First-principles data

Calculations on Ba2EuReO6 (Fm-3m) with PBEsol+SOC (remark: not the ground state) yield a mean density of states in a window of roughly ±0.2 eV centred on E_F of 0.625 states/eV per atom, a maximum atom-resolved spin moment of 6.175 μB and a maximum absolute local orbital moment of 0.608 μB.
Calculations on the Au_Pd defect in PdYMg2 (Cmcm, #63) (1-in-6 replacement) with PET-MAD-S 1.6 (machine-learned potential) yield a substitutional energy of 0.0 eV.
Calculations on the Pb_Pt defect (11-fold site) in Pt2Ge (P31m, #157) (1-in-18 replacement) with r2SCAN yield a mean density of states in a window of roughly ±0.4 eV centred on E_F of 0.224 states/eV per atom.
With LDA, we obtain for CdZnGe2O6 (R3, #146) a CBM effective mass of 0.20 mₑ.
With OFR2, we obtain for MoTiW2S8 (Pmm2, #25) a mean density of states in a window of roughly ±0.4 eV centred on E_F of 0.281 states/eV per atom.
Calculations on Ta5As2P3 (P-6m2) with r2SCAN yield a mean density of states in a window of roughly ±0.4 eV centred on E_F of 0.159 states/eV per atom.
With r2SCAN+rVV10, we obtain for Cl substituting for Te (3-fold site) in SnSb2Te4 (R-3m) (1 in 16) a length of lattice vector a of 4.358 angstrom, a cell parameter along the c axis of 41.35 angstrom, a doped-site bond distance d_avg, averaged over the 3 nearest neighbours of 2.966 angstrom and a ΔV_atom/V_atom of -0.612 %.
Calculations on the (110) surface of SrCa2Au (P4mm) (10.6 Å film) with PET-MAD-S 1.6 (machine-learned potential) yield a γ_surf of 0.5 J m⁻².
With r2SCAN, we obtain for the Pd_Ni defect in rhombohedral Ni3C (1-in-24 replacement) a length of lattice vector a of 4.575 angstrom, a cell parameter along the c axis of 12.88 angstrom, a doped-site bond distance d_avg, averaged over the 2 nearest neighbours of 2.022 angstrom and a ΔV_atom/V_atom of 1.698 %.
Calculations on a (11-20)-oriented surface of AuPt2Ru (R-3m, #166) (5.5-Å-thick slab) with PBEsol yield a γ_surf of 2.2 J m⁻².
Calculations on the V_Ti^{0} defect in ZnCoRhTi (F-43m, #216) (32 atoms/cell) with PBEsol yield a mean density of states in a window of roughly ±0.4 eV centred on E_F of 0.558 states/eV per atom.
With LDA, we obtain for the V_As^{0} defect (site 4 of 4) in AlIn5P2As4 (P3m1, #156) (48-atom cell, μ_i = μ_i(pure element)) (remark: doubtful: it includes the strain energy of another functional's geometry) a defect formation enthalpy ΔH_f of 2.7 eV.